Crystal  Symmetry  System  Theory  Remark  ²⁷Al isotropic hyperfine coupling constant [MHz]  b(²⁷Al) = (A_∥ − A_iso)/2 [MHz]
sapphire (aluminium oxide)  -  pair made of germanium incorporated on the aluminum sublattice and carbon incorporated on the oxygen sublattice (Ge_Al–C_O), charge +1, spin 1, about C1 symmetry, nucleus: Al with 5 O at 1.84 to 1.97 Å and 1 C at 1.98 Å, 1.98 Å from the atom with the most spin  DD-PBE0 on HSE06 geometries  the isotropic part lacks core polarization  18.5  5.26
wurtzite AlN  P63mc  Ir on Al's site, charge +1, spin 1/2, about C1 symmetry, nucleus: Al with 4 N at 1.88 to 1.92 Å, 3.23 Å from the atom with the most spin  PBEsol on HSE06 geometries  the isotropic part lacks core polarization  12.9  1.05